PET-OMat-S (machine-learned potential) gives Al1 Zn3 (Pm-3m, #221) a volume of 15.4 Å³/atom.
SCAN+rVV10 gives Cd1 Na2 S4 Sn1 (I-4, #82) a volume of 25.8 Å³/atom.
HSE06 predicts that Be2Hg4TeSe5 (Cm) (-4.5% biaxial strain in the (001) plane) has a volume of 23.9 Å³/atom.
r2SCAN+D3(BJ) predicts that zincblende BeS (F-43m, #216) ((111)-plane biaxial strain: -2%) has a volume of 13.8 Å³/atom.
PBEsol predicts that γ′-Ni4N ((001)-plane biaxial strain: -2.4%) has a volume of 9.6 Å³/atom.
PET-OMAD-S (machine-learned potential) predicts that As1 Ba1 Be2 P1 (I4mm, #107) has a volume of 18.4 Å³/atom.
r²SCAN predicts that C3 Si2 (I-4m2, #119) (under 2.5 GPa) has a volume of 9.3 Å³/atom.
r²SCAN predicts that Ge3 Pb4 Si1 (R3m, #160) has a volume of 30.2 Å³/atom.